{"formula": "dissociation of adsorbed CCHN into adsorbed CHC and N on the Co/Si-terminated CoSi2(110) surface", "xc": "optB88-vdW//rev-vdW-DF2", "remark": "not checked against measurements", "reaction energy (each species adsorbed separately) [eV]": 0.61}
{"formula": "reaction Pt(MeCp)(CH3)3* + O* → Pt(CH3)3* + cyclo[C(CH3)(O)CHCHCHCH]* on Pt(111)", "xc": "RPBE//rev-vdW-DF2", "remark": "this method puts whole depositions too far uphill", "reaction energy (each species adsorbed separately) [eV]": -1.69}
{"formula": "CH3CH2OH* dissociation to CH2CH2OH* + H* on N(CH3)2/Mo(110) with 4.5 N(CH3)2 species/nm²", "case": "1.12 nm² cell", "xc": "RPBE//rev-vdW-DF2", "remark": "not checked against measurements; the layer rearranges into a higher form than its reference, and a lower one may exist", "reaction energy (each species adsorbed separately) [eV]": 0.47}
{"formula": "fluorinated β-Ga2O3(010), with 11.6 F per nm²", "case": "ligand transfer F* + CCl4 → Cl* + CFCl3, which hands Cl to a top Ga atom (originally bonded to 3 F and 2 O), 1.37 nm² cell", "xc": "RPBE//r²SCAN+rVV10", "remark": "not checked against measurements; the ligand ends on another atom; the surface is metastable, as it has a lower form", "reaction energy (from the most strongly bound state found to the separated products) [eV]": -0.53}
{"formula": "surface reaction CH2CH_ads → CH2_ads + CH_ads over Ir(100)", "xc": "RPBE//rev-vdW-DF2", "remark": "not checked against measurements", "reaction energy (each species adsorbed separately) [eV]": -0.47}
{"formula": "dissociation of adsorbed CCCHCHO into adsorbed CCCHCO and H on Rh(100)", "xc": "RPBE//rev-vdW-DF2", "remark": "not checked against measurements", "reaction energy (each species adsorbed separately) [eV]": -0.05}
{"formula": "amorphous Zr2Al2O7", "case": "reaction Zr-O + HCl → Zr-Cl + H-O of one molecule with one Zr-O bond, at one 2.18 Å bond picked as typical, with the attacked Zr bonded to 7 O, and the leaving O to 1 Al and 3 Zr at angles of 99°, 99° and 131° to the bond", "xc": "r²SCAN+rVV10", "remark": "this method missed its lab check on reaction energies; a learned potential made the glass; other bonds change too; the search is unsure in glasses with a metal; the molecule falls apart with no barrier; the attacked bond doesn't fully break; includes a lasting rearrangement of the glass", "reaction energy (from the free gas and the empty glass, negative if favourable) [eV]": 2.03}
{"formula": "dissociation of adsorbed SiI2N(CH3)2 into adsorbed SiIN(CH3)2 and I on the Si/Ti-terminated Ti5Si3(0001) surface", "xc": "optB88-vdW//rev-vdW-DF2", "remark": "not checked against measurements; the program warned about an electronic state", "reaction energy (each species adsorbed separately) [eV]": -1.30}
{"formula": "bare Ni(111)", "case": "etch step HCl(g) → Cl (on 3 Ni) + H (on 3 Ni) (HCl breaking its H-Cl bond), 0.83 nm² cell", "xc": "RPBE//r²SCAN+rVV10", "remark": "not checked against measurements", "reaction energy (from the separated reactants to the product) [eV]": -1.07}
{"formula": "H2O* + I* → HI* + OH* on Al-terminated D0₂₃-ZrAl3(110)", "xc": "optB88-vdW//rev-vdW-DF2", "remark": "not checked against measurements", "reaction energy (each species adsorbed separately) [eV]": 0.46}
{"formula": "Si2H6* → SiH3SiH2* + H* on the Si-terminated Mo3Si(110) surface with 3.7 PF3/nm² preadsorbed", "case": "1.35 nm² cell", "xc": "rev-vdW-DF2", "remark": "not checked against measurements; the layer rearranges into a higher form than its reference, and a lower one may exist", "reaction energy (each species adsorbed separately) [eV]": -0.55}
{"formula": "pristine AlN(10-10)", "case": "etch step CF3I(g) → CF2 (on 1 Al) + F (on 1 Al) + I (on 1 Al), where the CF2 is held only through its F, with no bond from its C to the surface (CF3I breaking its C-I bond), 0.93 nm² cell", "xc": "HSE06-D3(BJ)//r²SCAN+rVV10", "remark": "not checked against measurements; a far lower form of the product probably exists", "reaction energy (from the separated reactants to the product) [eV]": -0.87}
{"formula": "a-GeSe2", "case": "reaction Ge-Se + H2S → Ge-SH + H-Se of one molecule with one Ge-Se bond, lowest found in a search over such bonds", "xc": "rev-vdW-DF2 on r²SCAN+rVV10 geometries", "remark": "the same calculation in r2SCAN+rVV10 missed its lab check on reaction energies; a learned potential made the glass", "reaction energy (from the free gas and the empty glass, negative if favourable) [eV]": -0.13}
{"formula": "bare ZrO2(-111) slab of the monoclinic polymorph", "case": "reaction TiCl3* → TiCl2* + Cl* (further dissociation; following TiCl4 → TiCl3* + Cl*; the grafted Ti is bonded to two O of the surface), 1.33 nm² cell", "xc": "RPBE//r²SCAN+rVV10", "remark": "not checked against measurements", "reaction energy [eV]": -0.05}
{"formula": "SiFI2* → SiI2* + F* elementary reaction on Si-terminated ZrSi2 ((021) facet, axes c < a < b)", "xc": "r²SCAN+rVV10//rev-vdW-DF2", "remark": "not checked against measurements", "reaction energy (each species adsorbed separately) [eV]": -0.26}
{"formula": "Si3H8* + Br* → SiH3SiH2SiH2* + HBr* step on Si-terminated WSi2(112) (tetragonal phase) at 6.4 nm⁻² Br precoverage", "case": "1.24 nm² cell", "xc": "rev-vdW-DF2", "remark": "not checked against measurements; the surface itself rearranges; the layer rearranges into a higher form than its reference, and a lower one may exist; the layer rearranges into a lower form than its reference; the layer has a lower arrangement that the search missed", "reaction energy (each species adsorbed separately) [eV]": 1.37}
{"formula": "a-Hf2Si2O5N2", "case": "reaction Si-N + H2 → Si-H + H-N of one molecule with one Si-N bond, at one 1.74 Å bond picked as typical, with the attacked Si bonded to 1 O and 3 N, and the leaving N to 2 Si and 1 Hf at angles of 91° and 138° to the bond", "xc": "r²SCAN on r²SCAN+rVV10 geometries", "remark": "the same calculation in r2SCAN+rVV10 missed its lab check on reaction energies; a learned potential made the glass; the search is unsure in glasses with a metal; the attacked bond doesn't fully break", "reaction energy (from the free gas and the empty glass, negative if favourable) [eV]": 1.27}
{"formula": "the reaction N(CH3)2* → CH3NCH2* + H* on Al-terminated NiAl(100)", "xc": "rev-vdW-DF2", "remark": "not checked against measurements", "reaction energy (each species adsorbed separately) [eV]": -0.50}
{"formula": "SiH2Cl2* ⟶ SiH2Cl* + Cl* on a 8.7 nm⁻² Cl-precovered, Si-terminated NiSi2(111) surface", "case": "1.15 nm² cell", "xc": "optB88-vdW//rev-vdW-DF2", "remark": "not checked against measurements; the surface itself rearranges; the layer rearranges into a higher form than its reference, and a lower one may exist", "reaction energy (each species adsorbed separately) [eV]": 1.73}
{"formula": "the reaction NH3* → NH2* + H* on Si/Ti-terminated C54-TiSi2(131) (axes a < b < c)", "xc": "RPBE//rev-vdW-DF2", "remark": "not checked against measurements", "reaction energy (each species adsorbed separately) [eV]": 0.29}
{"formula": "α-AlF3(01-12) with one extra AlF3 formula unit", "case": "ligand transfer F* + Hhfac → hfac* + HF, which hands hfac to the added Al atom (originally bonded to 5 F), 1.92 nm² cell", "xc": "rev-vdW-DF2//r²SCAN+rVV10", "remark": "not checked against measurements; the product has a lower form", "reaction energy (from the separated reactants to the separated products) [eV]": 0.77, "desorption energy of the gaseous product [eV]": 0.25}
{"formula": "NH3* dissociation to NH2* + H* on C2H5/Ru(0001) with 3.9 C2H5 species/nm²", "case": "1.02 nm² cell", "xc": "RPBE//rev-vdW-DF2", "remark": "not checked against measurements", "reaction energy (each species adsorbed separately) [eV]": -0.32}
{"formula": "the reaction cyclo[C(CH3)(SiI2)CHCHCHCH]* → (MeCp)* + SiI2* on Si-terminated HfSi(210) (axes b < c < a)", "xc": "optB88-vdW//rev-vdW-DF2", "remark": "not checked against measurements", "reaction energy (each species adsorbed separately) [eV]": -0.62}
{"formula": "stepped H-covered Si(001)-(2×1) with SB steps of the rebonded type", "case": "reaction H* + H* → H2(g) (recombinative desorption) at the two atoms of the upper terrace's last dimer (Si-H and Ge-H), 4.73 nm² cell", "xc": "HSE06-D3(BJ)//r²SCAN+rVV10", "remark": "not checked against measurements", "reaction energy (to the separated products) [eV]": 1.80, "reaction energy (to the adsorbed products, before desorption) [eV]": 1.72, "desorption energy of the gaseous product [eV]": 0.07}